At the RPBE level, Th diffusion along the coincidence interface of Ir(111) with TiN(001) (domain-matched at 16:11 surface unit cells, 4.3° twist, TiN carrying strains of 3.6% and 0.3%) (remark: the same calculation in r2SCAN missed its lab check; an idealized interface) shows an E$_{seg}$ relative to the most stable bulk Ir site (negative = bound) of -1.79 eV.